Calculated properties

one Cl atom on free-standing monolayer H-phase MoS$_{2}$ with a single S → O substitution in the upper S layer, where it lands from above by r2SCAN+rVV10 (remark: within the noise) -> 2nd highest harmonic normal-mode frequency of the guest with all host atoms fixed 63 cm⁻¹, wavenumber of the guest's 3rd highest vibration in the harmonic approximation (sheet immobilized) 37 cm⁻¹
monoclinic HfO2 (P21/c), Ba on Hf's site next to W on Hf's site, charge +1, spin 1/2, about C1 symmetry, nucleus: W with 7 O at 1.79 to 2.25 Å, part of the defect, 4.68 Å from the atom with the most spin by PBEsol on HSE06 geometries (remark: a lower, rearranged state exists) -> atomic spin population (Voronoi partitioning) 0.000 electrons
α-cristobalite SiO2(101) with 4.9 single silanols per nm², band of the O-H stretch of weakly hydrogen-bonded OH bonded to Si (the higher in wavenumber of 2 such; one mode per cell) at the reacting site before the step O-HfBr3* + NH3 → O-HfBr2(NH2)* + HBr (earlier: HfBr4 binds at O-H and loses Br as HBr), 1.6 nm² cell by DFT-PBEsol (remark: not checked against measurements) -> surface-normal component of the infrared intensity per cell 1.2 km/mol
dissociation of adsorbed HCOOH into adsorbed HCO and adsorbed OH on Ru(0001) bearing 2.5 acetylacetonate ligands per nm², 1.59 nm² cell, acac: acetylacetonate by r2SCAN+rVV10//rev-vdW-DF2 (remark: the same calculation in rev-vdW-DF2 missed its lab check on clean surfaces' barriers) -> forward activation barrier from the adsorbed reactant 0.18 eV
beta-gallium oxide, $\mathrm{O_{i}}$–$\mathrm{Zr_{Ga}}$ complex, in its lowest form at each charge by DFT (r2SCAN) (remark: not checked against measurements) -> relaxation volume (charge state -1, electron reservoir at the VBM) 19.3 Å³, Ω$_{rel}$ for q = -1 with E$_{F}$ at the conduction-band minimum 12.0 Å³, change in formation energy per unit tensile biaxial strain in the (001) plane for charge state -1 with the Fermi level at the valence band maximum -314 meV/%, first derivative of the defect formation energy with respect to tensile strain, [100] uniaxial stress, q = -1, Fermi level pinned at the top of the valence band -57 meV/%
O_1 on Ir(110) by DFT-PBEsol -> shortest interatomic distance to Ir at the equilibrium adsorption site (lowest in energy) 1.90 Å, adsorption height at the most stable site, measured from the clean surface's topmost atom 1.36 Å, Bader charge at the lowest-energy site -0.74 e, adatom local spin magnetic moment, magnitude, by Hirshfeld analysis at the energetically most favourable site 0.00 μB
*CH$_{3}$CH$_{2}$I → *CH$_{3}$CHI + *H on CO*-precovered Rh(111), 9.9 CO* nm⁻², 1.01 nm² cell by RPBE//rev-vdW-DF2 (remark: not checked against measurements; the layer rearranges into a higher form than its reference, and a lower one may exist; an adsorbed state may be short-lived) -> reaction energy at infinite separation of the adsorbed species 1.47 eV
amorphous SiOCN network in which 11% of the atoms are hydrogen (simulation cell Si$_{40}$O$_{40}$N$_{18}$C$_{10}$H$_{14}$), reaction Si-O + H2S → Si-SH + H-O of one molecule with one Si-O bond, at one 1.63 Å bond picked for a low transition state, with the attacked Si bonded to 4 O, and the leaving O to 2 Si at an angle of 156° to the bond by transition-state theory on r2SCAN+rVV10 (remark: not checked against measurements; the glass is a bond-switching model; may be several orders of magnitude too high; no tunnelling or back reaction) -> lg k at 25 °C (rate constant k in s⁻¹, reactant molecule already beside the bond) -15.3, log10 of the rate in s⁻¹, normalized per bond, at the equilibrium gas loading for 1 bar and 25 °C -15.3
the aqueous cleavage of the Ge-Ge bond of Ge(OH)F2-GeH3 (a cluster model of germanium) by HF2⁻, 3 further explicit waters, etchant at 1 mol/L, associative path by ωB97M-V/SMD//B3LYP-D4 (remark: this method missed its lab check) -> G(reactant complex) − G(separated reactants) at 25 °C 22.8 kJ/mol, Gibbs energy change from the separated reactants to the first intermediate (adduct) at 25 °C 3.6 kJ/mol, relative free energy ΔG of transition state 2 (Ge–F bond making accompanied by 3 H transfers) at 25 °C with the separated reactants taken as zero 44.2 kJ/mol, relative free energy at 25 °C of the adduct formed as the second intermediate, with the sum of the isolated reactants set to zero 6.9 kJ/mol, Gibbs energy of the third transition state relative to the separated reactants (Ge-Ge breaks and H transfer, 25 °C) 134.3 kJ/mol, Gibbs free energy of intermediate 3 (bond cleaved, new group on the central atom) relative to the separated reactants at 25 °C 115.6 kJ/mol
β-silicon nitride (P6$_{3}$/m), $\mathrm{Rh_{i}}$ defect, charge +2, spin 1/2, about Ci symmetry, nucleus: Si with 4 N at 1.70 to 1.78 Å, 2.81 Å from the atom with the most spin, mean of 2 alike by r2SCAN on HSE06 geometries (remark: the isotropic part lacks core polarization) -> ²⁹Si isotropic hyperfine coupling constant -0.58 MHz, ²⁹Si anisotropic HFCC A$_{aniso}$ (A∥ = A$_{iso}$ + 2A_aniso) -0.72 MHz
near-interface N_O in an a-Al$_{2}$O$_{3}$/a-In$_{3}$GaZn$_{2}$O$_{8}$ stack, 2.4 Å into the amorphous In3GaZn2O8 from interface 1, at a site bonded to 2 Ga + 1 Zn, Fermi level at the VBM of amorphous In3GaZn2O8, against N2 molecules and O2 molecules by hybrid DFT (HSE06) (remark: one site in one model; not checked against measurements) -> formation energy for a defect charge of 0 4.59 eV, formation energy for a defect charge of -1 6.73 eV
gaseous MgH(OMe), name: hydrido(methoxo)magnesium by binary-encounter-Bethe (BEB) theory on Hartree-Fock orbitals with an ωB97M-V threshold (remark: not checked against measurements) -> Maxwellian-averaged ionization rate coefficient at an electron temperature of 2 eV 3.3e-16 m³/s, Maxwellian-averaged ionization rate coefficient at an electron temperature of 3 eV 2.4e-15 m³/s, Maxwellian-averaged ionization rate coefficient at an electron temperature of 5 eV 1.4e-14 m³/s, Maxwellian-averaged ionization rate coefficient at an electron temperature of 10 eV 6.4e-14 m³/s